HLE16 gives LiTaFeSn (F-43m) an electron effective mass of 0.44 m0.
DFT-PBEsol predicts that Ca2MgBeSb2H2 (P3m1) (1 + 1 superlattice) has an electron effective mass of 0.36 m0.
DFT-PBEsol predicts that SiGeO₄ (P222₁, no. 17) ((2,2) superlattice) has an electron effective mass of 0.59 m0.
TM predicts that Li2Au2SeS (C2/m) (2 + 2 superlattice) has an electron effective mass of 0.43 m0.
DFT-HSE06 predicts that Cs₂CaMgSb₂ (P-4m2, no. 115) has an electron effective mass of 0.20 m0.
DFT-r2SCAN predicts that ordered chalcopyrite zinc tin phosphide has an electron effective mass of 0.10 m0.
DFT-PBEsol gives AgCuAl₂Se₂Te₂ (C2, no. 5) an electron effective mass of 0.11 m0.
DFT-PBEsol gives Mg₂ZnCdSSe₃ (Cm, no. 8) ((1,1) superlattice) an electron effective mass of 0.14 m0.
DFT-r2SCAN predicts that Ba2AlGaSn2H2 (P3m1) (1 + 1 superlattice) has an electron effective mass of 0.08 m0.
DFT-PBEsol gives KHSO₃ (P-1, no. 2) an electron effective mass of 1.46 m0.
rev-vdW-DF2 gives TiPt₂Se₃S₃ (R-3, no. 148) ((2,2) superlattice) (remark: doubtful) an electron effective mass of 1.07 m0.
DFT-HSE06 gives SnGeS₄ (I-4, no. 82) ((1,1) superlattice) an electron effective mass of 0.42 m0.